Computed values

RhNi3La2As4 in P-4m2 / r²SCAN / (ρλ)_max (worst transport axis): 41.0 ×10⁻¹⁶ Ω m² / charge-current spin polarization P_j: 46 %
CoSbP in P21/c / HSE / calculated E_g: 0.27 eV
MgCrO4·5H2O in P-1 / r2SCAN + SOC / SOC-corrected r2SCAN band gap: 3.35 eV
Sr8RhZn2 in C2/m / r2SCAN+rVV10 / occupation n_4d per Rh atom: 9.1 / rhodium 4d band centre (filled states only, Fermi level at zero): -1.91 eV / occupation n_3d per Zn atom: 10 / zinc 3d band centre (filled states only, Fermi level at zero): -7.41 eV